1T-ZrSe2 (P-3m1) by r2SCAN+rVV10 with HSE06 band edges => depth of the n-type pinning level below E<sub>C</sub> -1.15 eV
Ag<sub>3</sub>SbSe<sub>2</sub>S<sub>2</sub> (C2, No. 5) by r2SCAN+rVV10 with HSE06 band edges => depth of the n-type pinning level below E<sub>C</sub> 0.02 eV